Computed values

crystal	symmetry	theory	result
La3Pd4Si2	C2/m	r2SCAN	field gradient Vzz (Si) 0.82 ×10²¹ V/m²; field gradient's asymmetry (Si) 0.74
trigonal NaTl₃Be₂Cl₈	P3̄m1	r²SCAN+rVV10	field gradient Vzz (Na) -0.22 ×10²¹ V/m²; field gradient's asymmetry (Na) 0.00; quadrupole coupling size (Na) 0.559 MHz; highest NQR line (Na) 0.279 MHz; field gradient Vzz (Be) -0.185 ×10²¹ V/m²; field gradient's asymmetry (Be) 0.00